Calculations on a surface Ge atom (bonded to H and 3 Ge; level with the surface's top heavy atom; one of 8 alike) of H/Ge(100)-(2×1) (1 ML, one H per dimer atom) with PBEsol ΔSCF on r²SCAN+rVV10 geometries (remark: a 3p hole stands in for the 3d one) yield a Ge 3d5/2 binding energy (referenced to the vacuum level, calibrated to one measured line) of 33.83 eV and a Ge 3d5/2 BE shift from the substrate signal of 0.12 eV.

Calculations on a surface Ge atom (bonded to 3 Si, and to Si of the adsorbate; 0.5 Å below the adsorbate-free surface's top heavy atom) beside reacted SiHCl3 (split into Cl2HSi (on Ge) and Cl (on Si)) on adsorbate-free (100) surface of Si0.5Ge0.5 with p(2×2)-ordered tilted dimers (adsorbed at an areal density of 0.82/nm²) with PBEsol ΔSCF on r²SCAN+rVV10 geometries (remark: its lab check passed, but had no case like this; one random arrangement of the alloy; a 3p hole stands in for the 3d one; other products may be lower) yield a Ge 3d5/2 binding energy (referenced to the vacuum level of the adsorbate-free surface, calibrated to one measured line) of 34.10 eV and a Ge 3d5/2 BE shift from the substrate signal of 0.18 eV.